DFT results

polar o-phase (Pca21) HfO2 (101) film with 8 layers of metal ions and vacuum on both sides, polar axis [001], HF-covered surfaces (1 HF/36 Å² each) / r2SCAN+rVV10 (remark: not checked against measurements; sensitive to the arrangement of H) / vacuum level at the polarization's positive face minus that at its negative face -2.61 eV / change in ionisation energy from the bare film (from the bulk band edge, mean of both faces) 1.13 eV
a free-standing (001) film of 4 cation layers cut from polar orthorhombic (Pca21) Hf0.5Zr0.5O2, polar axis c, Hf and Zr in alternate planes, with 1 × (OH⁻ added on the positive face and H⁺ added on the negative face) per 26 Å² cell / LDA on r2SCAN+rVV10 geometries (remark: not checked against measurements; sensitive to the arrangement of H) / vacuum level at the polarization's positive face minus that at its negative face 0.10 eV